DFT results

Formula, Symmetry, System, Method, Remark, Result, observed
lonsdaleite (C), P63/mmc, "(0001) surface, 8.3 Å film, hydrogen-capped", HSE06@PBE, -, ionization energy 3.9 eV, -
A-type dicerium trioxide (0001), -, thickness t = 5.9 Å, MACE-MPA-0 (machine-learned potential), -, surface energy 0.7 J/m2, -
Fe3Ni2, R-3m, -, DFT (PBEsol), -, volume 11 Å³/atom, -
InGaAlAs3, P1, "neutral missing arsenic atom (VAs) (site 1 of 6), 24-atom simulation cell", PBE+D3, -, calculated gap between filled and empty levels 0.000 eV, -
Al2SeS, P-6m2, "neutral S vacancy, 32-atom cell, from the pure elements", DFT-LDA, doubtful: it includes the strain energy of another functional's geometry, defect formation energy 3.9 eV, -
Si8GeCSn6, Cm, -, DFT (PBE), doubtful: the cell and its end members may not have kept one structure, energy of mixing from Si4GeSn3 and Si4CSn3 in the Pm structure 75.72 meV/atom, -
HP3-silicon(IV) sulfide, -, -, PBE0@PBE, -, calculated band gap 4.5 eV, -
Sc2InAlO6, R3, "neutral missing indium atom (VIn), 40-atom supercell, referenced to the pure elements", SevenNet-0 (machine-learned potential), -, defect formation energy 7.2 eV, -
MnAl2O4 spinel, Fd-3m, -, r²SCAN0, -, calculated widest gap near the Fermi level 5.896 eV; calculated gap between filled and empty levels 5.896 eV; largest spin moment on one atom 4.050 μB, "ordered moment 3.7 μB (spinel, for Mn, neutron diffraction)"
gallium monoarsenide, Cmc2_1, -, HSE06@PBE, -, calculated band gap 1.4 eV, GaAs (F-43m): band gap 1.43 eV (bulk)
pseudocubic cadmium indium selenide, -, "neutral indium-on-cadmium antisite defect (InCd), 28-atom supercell, referenced to the pure elements", DFT (r2SCAN), doubtful: it includes the strain energy of another functional's geometry, defect formation energy 1.0 eV, -
Ni3Sn2Sb2 (001), C2/m, thickness t = 10.2 Å, DFT (PBE), -, work function 4.4 eV, -
CaAl2PbSi (11-20), P3m1, thickness t = 8.7 Å, DFT (PBE), -, surface energy 0.5 J/m2, -
lithium selenate, P2_1/c, -, SevenNet-0 (machine-learned potential), -, elastic Debye temperature 323.9 K, -
ordered Na0.5K0.5Cl, P4/mmm, "neutral missing chlorine atom (VCl) (next to 4 K and 2 Na), 32-atom supercell, referenced to the pure elements", DFT (r2SCAN), -, defect formation energy 4.8 eV, -
CsRbCd2Br6, Fm-3m, -, DFT-LDA, doubtful: it includes the strain energy of another functional's geometry, energy of formation -1.5 eV/atom, -